Calculated properties

Within OFR2, orthorhombic RbF (rubidium fluoride) (Cmcm, No. 63) (remark: doubtful: it includes the strain energy of another functional's geometry) is found to have a formation energy of -2.61 eV per atom. Experimentally, RbF (Fm-3m) has a formation enthalpy of -133.23 kcal/mol (298 K).

orthorhombic HfZrCuAgSn$_{4}$ (Pmm2, No. 25) (superlattice with a 1 + 1 repeat) was studied in optB88-vdW (remark: doubtful: it includes the strain energy of another functional's geometry), where its formation energy equals -0.22 eV per atom.

Within MACE-MPA-0 (machine-learned potential), triclinic LaGdTa$_{2}$O$_{8}$ (P$\bar{1}$, No. 2) (superlattice with a 2 + 2 repeat) is found to have a formation energy of -3.42 eV per atom.

Within SevenNet-0 (machine-learned potential), BaNi2Ga (R-3m) is found to have a formation energy of -0.33 eV per atom.

TiNbAl2 (P4/mmm) (3 + 3 superlattice) was studied in GGA-PBEsol, where its formation energy equals -0.36 eV per atom.

Within r²SCAN, Li2TaNbFe2Sn2 (Pmn21) (2 + 2 superlattice) is found to have a formation energy of -0.10 eV per atom.

Within HSE06, hexagonal YPtPdIn (P6$_{3}$mc, No. 186) (remark: doubtful: it includes the strain energy of another functional's geometry) is found to have a formation energy of -1.09 eV per atom.

monoclinic YLuTa$_{2}$S$_{8}$ (P2/m, No. 10) (superlattice with a 1 + 1 repeat) was studied in r2SCAN+rVV10 (remark: doubtful: it includes the strain energy of another functional's geometry), where its formation energy equals -1.61 eV per atom.

Within LDA, RbKCu2C4 (P-4m2) (1 + 1 superlattice) (remark: doubtful: it relaxed to a cell whose proportions differ from the given one's by over 8%) is found to have a formation energy of 0.41 eV per atom.

Within GGA-PBEsol, Rh2AlGa (P-3m1) (3 + 3 superlattice) is found to have a formation energy of -0.90 eV per atom.

Within PET-OMat-S (machine-learned potential), hexagonal PdNi$_{3}$ (P6$_{3}$/mmc, No. 194) is found to have a formation energy of 0.05 eV per atom.

trigonal YLuTa$_{2}$N$_{4}$ (P$\bar{3}$m1, No. 164) (superlattice with a 1 + 1 repeat) was studied in AM05 (remark: doubtful: it includes the strain energy of another functional's geometry), where its formation energy equals -1.78 eV per atom.

orthorhombic ordered Hf$_{0.5}$Zr$_{0.5}$Ni$_{2}$Si$_{2}$ (Cmmm, No. 65) (superlattice with a 1 + 1 repeat) was studied in optPBE-vdW, where its formation energy equals -0.72 eV per atom.

Within AM05, tetragonal MoNi$_{3}$Cu$_{4}$ (P$\bar{4}$m2, No. 115) (remark: doubtful: it includes the strain energy of another functional's geometry) is found to have a formation energy of 0.15 eV per atom.

Within GGA-PBEsol, Pd3CuAgSb (Pmma) (2 + 2 superlattice) is found to have a formation energy of -0.23 eV per atom.

Within vdW-DF, orthorhombic ordered Cs$_{0.5}$Rb$_{1.5}$PtSb$_{2}$ (Amm2, No. 38) (remark: doubtful: it includes the strain energy of another functional's geometry) is found to have a formation energy of -0.54 eV per atom.

monoclinic GePoS (P2$_{1}$/m, No. 11) was studied in rev-vdW-DF2, where its formation energy equals -0.08 eV per atom.

cubic Y$_{3}$ZnN (Pm$\bar{3}$m, No. 221) was studied in GGA-PBEsol, where its formation energy equals -0.87 eV per atom.

PuSn2 (P6/mmm) was studied in r²SCAN, where its formation energy equals -0.33 eV per atom.

Within GGA-PBEsol, monoclinic Li$_{2}$LaBiSe$_{4}$ (P2/m, No. 10) is found to have a formation energy of -1.21 eV per atom.

Within r2SCAN-L, monoclinic Zr$_{3}$Pt$_{2}$Ni (P2$_{1}$/m, No. 11) (remark: doubtful: it includes the strain energy of another functional's geometry) is found to have a formation energy of -0.87 eV per atom.

orthorhombic TaAlSi (Pmn2$_{1}$, No. 31) (superlattice with a 2 + 2 repeat) was studied in r²SCAN, where its formation energy equals -0.24 eV per atom.

rhombohedral GaBiAl$_{2}$O$_{6}$ (R3, No. 146) (superlattice with a 2 + 2 repeat) was studied in r²SCAN, where its formation energy equals -2.42 eV per atom.

monoclinic ordered PbSi$_{2.5}$Ge$_{2.5}$ (Pm, No. 6) (superlattice with a 1 + 1 repeat) was studied in r2SCAN+SOC (remark: doubtful: it includes the strain energy of another functional's geometry), where its formation energy equals 0.20 eV per atom.